First-principles data

HSE06 predicts that the V_O + 2H defect close to the β-Ga₂O₃(2̄01)/amorphous Al₂O₃ interface (in the amorphous Al₂O₃, 3.1 Å away from interface 1) (remark: one site in one model; shallow levels aren't counted; the passivant doesn't stay bonded at the defect; its depth differs with its charge) has a stable charge with the Fermi level at the VBM of β-Ga2O3 of 4 e and a stable charge with the Fermi level at the CBM of β-Ga2O3 of 2 e.
HSE06 gives an O vacancy near the interface of amorphous SiO2 on β-Ga2O3(-201) (3.0 Å into the amorphous SiO2 from interface 1, at a site bonded to 2 Si) (remark: one site in one model; shallow levels aren't counted) a stable charge with the Fermi level at the VBM of β-Ga2O3 of 2 e and a stable charge with the Fermi level at the CBM of β-Ga2O3 of 0.00 e.